Computed values

crystal & case & theory & result \\
\hline
intermediate of the gas-phase oxidative addition Cu(hfac) + SiH2Cl2 → Cu(SiH2Cl)(hfac)Cl & singlet, with both the old and the new bonds; hfac: hexafluoroacetylacetonate & ωB97X-D3(BJ) & d(Si–Cl) for the bond broken by the reaction 2.10 Å; MBO(Si–Cl) for the bond broken during the reaction 0.94; separation of the copper and silicon atoms between which the reaction forms a bond 3.08 Å; Cu-Si MBO (bond formed on reaction) 0.06; separation of the copper and chlorine atoms between which the reaction forms a bond 2.24 Å; Cu-Cl MBO (bond formed on reaction) 0.49 \\
vapor-phase conversion of RuCl2(CO)3 to Ru(N(CH3)2)Cl(CO)3 by ligand exchange with SiH3N(CH3)2 (byproduct SiH3Cl) & - & ωB97X-D3(BJ) & d(Si–Cl) of the new bond in the second product 2.05 Å; MBO of the newly formed Si–Cl bond in product 2 1.13; Hirshfeld charge at the Si center of the second product 0.34 e \\
the reactant complex of the gas-phase ligand exchange Mo((CH3)3CN)2Cl2 + SiH3N(CH3)2 → Mo((CH3)3CN)2(N(CH3)2)Cl + SiH3Cl & singlet & ωB97X-D3(BJ) & separation of the silicon and chlorine atoms between which the reaction forms a bond 3.00 Å; Si-Cl MBO (bond formed on reaction) 0.10 \\
reactant-side complex (gas-phase silylation, PtCl2(CO)2 + Si2Cl6 → Pt(SiCl3)Cl(CO)2 + SiCl4) & spin-zero state & ωB97X-D3(BJ) & separation of the silicon and chlorine atoms between which the reaction forms a bond 5.38 Å; Si-Cl MBO (bond formed on reaction) 0.00 \\